arsenic selenide in P-1, interstitial H (H_i) by r2SCAN+rVV10 with HSE06 band edges => ZPL energy for electron capture by the 0 charge state 1.14 eV, relaxation energy for electron capture in charge state 0 1.07 eV